Calculated properties

When GeSi2O6 [C2] (+3% biaxial strain in the (001) plane) is calculated with PBEsol (remark: doubtful), the hole mass (harmonic mean over directions) is 3.178 m_e. We ran LDA on trigonal ordered Cd0.75Zn0.25S [P3m1, trigonal] (-2.4% biaxial strain in the (0001) plane) and found that its hole mass (harmonic mean over directions) is 0.338 m_e, its energy relative to the unstrained cell is 9.472 meV/atom and its mean in-plane stress, positive in tension is -2.717 GPa. When monoclinic ordered Sn0.375Si0.625 [C2/c, monoclinic] is calculated with PBE, the hole mass (harmonic mean over directions) is 0.156 m_e. We ran r2SCAN+rVV10 on AlSb (-1.5% biaxial strain in the (001) plane) and found that its hole mass (harmonic mean over directions) is 0.203 m_e, its energy relative to the unstrained cell is 3.715 meV/atom and its mean in-plane stress, positive in tension is -1.381 GPa. In the lab, unstrained AlSb (F-43m) shows a hole mass of 0.4 m_e. We ran LDA on MgZn2Te3 [Imm2] and found that its hole mass (harmonic mean over directions) is 0.243 m_e. When monoclinic Ge8S3Se4Te [Pm, monoclinic] is calculated with GLLB-SC, the hole mass (harmonic mean over directions) is 0.485 m_e. We ran PBE on HfZrS4 [P2/m] (+2% biaxial strain in the (100) plane, other dimensions held) and found that its hole mass (harmonic mean over directions) is 0.713 m_e. When tetragonal HfZr2TiSe8 [P-42m, tetragonal] is calculated with PBEsol+U (remark: doubtful), the hole mass (harmonic mean over directions) is 0.143 m_e.